First-principles data

formula & symmetry & system & method & ionization potential (IP) [eV] \\
\hline
LiAlTe$_2$ (lithium aluminum telluride) & I$\bar{4}$2d & (110) face, 6.7 Å film & LAK & 5.80 \\